Computed values

Crystal & System & Theory & Remark & Result \\
\hline
an isolated pair of neutral Al and Cr atoms & lowest electronic state found, relative to the separate atoms & scalar-relativistic Hartree-Fock & not checked against measurements & two-body interaction energy at 1.6 Å separation 7.509 eV; two-body interaction energy at 1.8 Å separation 3.914 eV; two-body interaction energy at 2 Å separation 1.853 eV; two-body interaction energy at 2.2 Å separation 0.724 eV; two-body interaction energy at 2.4 Å separation 0.163 eV \\
single gas-phase pair of neutral Ne and Fe atoms & lowest-lying state found, measured from the free-atom dissociation limit & scalar-relativistic LDA & not checked against measurements & two-body interaction energy at 0.15 Å separation 9002.6 eV; two-body interaction energy at 0.2 Å separation 5111.2 eV; two-body interaction energy at 0.25 Å separation 3189.4 eV; two-body interaction energy at 0.3 Å separation 2144.5 eV; two-body interaction energy at 0.35 Å separation 1491.9 eV; two-body interaction energy at 0.4 Å separation 1024.2 eV \\
single gas-phase pair of neutral Zn and Hg atoms & lowest-lying state found, measured from the free-atom dissociation limit & scalar-relativistic LDA & not checked against measurements & two-body interaction energy at 0.35 Å separation 8340.5 eV; two-body interaction energy at 0.4 Å separation 5704.5 eV; two-body interaction energy at 0.45 Å separation 4030.2 eV; two-body interaction energy at 0.5 Å separation 2895.6 eV; two-body interaction energy at 0.6 Å separation 1522.6 eV; two-body interaction energy at 0.7 Å separation 846.4 eV \\
single gas-phase pair of neutral Sr and Tl atoms & lowest-lying state found, measured from the free-atom dissociation limit & scalar-relativistic r2SCAN & not checked against measurements & two-body interaction energy at 0.35 Å separation 10437.1 eV; two-body interaction energy at 0.4 Å separation 7202.1 eV; two-body interaction energy at 0.45 Å separation 5058.4 eV; two-body interaction energy at 0.5 Å separation 3604.9 eV; two-body interaction energy at 0.6 Å separation 1969.5 eV; two-body interaction energy at 0.7 Å separation 1159.0 eV \\